| crystal | space group | functional | remark | enthalpy of mixing ΔH_mix from the Fm-3m end members CoSi₂ and RuSi₂ [meV atom⁻¹] |
|---|---|---|---|---|
| RuCoSi₄ | P4/mmm, tetragonal | PBEsol | doubtful: it includes the strain energy of another functional's geometry | -14.48 |